Calculated properties

With r2SCAN, we obtain for Fe2Ni6Ga (No. 12) a bulk modulus of 195 GPa.

Calculations on AgBi2SbS6 (R3) with r2SCAN+rVV10 yield a bulk modulus of 46 GPa.

Calculations on Y2RuSi (No. 38) with r2SCAN yield a bulk modulus of 88 GPa.

Calculations on Ta3Te4 (No. 12) with r2SCAN yield a bulk modulus of 75 GPa.